First-principles data

According to HSE06, the copper selenide Cu2Se [P2_1/c] has a calculated smallest valence-to-conduction band separation at the same k-point of 1.06 eV. Experimentally, Cu2Se (fluorite, Fm-3m) has a band gap of 1.2 eV (300 K, direct, uncertain).

At the perturbation theory (r2SCAN+U) level, the cesium copper oxide CsCuO [Pnma] (temperature: 600, bands: hse06, carriers: holes, doping: 19) shows a clamped-ion permittivity ε_∞ used for AMSET transport calculations of 3.6.

At the r2SCAN level, Ir4Si3As [Cmc21] shows a volumetric mass density of 13.13 g/cm^3, an energy of cohesion of 6.29 eV/atom and a density of states at the Fermi level of 0.19 per eV per atom.

According to GW (G0W0@r2SCAN), DySF [P4/nmm] (start: r²SCAN) (remark: 4f levels left out) has a calculated VBM–CBM gap of 2.88 eV.